First-principles data

Within r2SCAN, Y2IrO6 (P2_1/c, no. 14) is found to have a magnetization M of 0.0 μB per atom.